Computed values

r2SCAN predicts that HfTi4Ni in P4/mmm has a mean Hf Bader volume of 23.4 Å^3, a mean Ti Bader volume of 14.4 Å^3 and a mean Ni Bader volume of 17.9 Å^3. r²SCAN+rVV10 gives K2Sn5Cl12 in C2/m a mean K Bader volume of 19.7 Å^3, a mean Sn Bader volume of 25.5 Å^3 and a mean Cl Bader volume of 31.5 Å^3.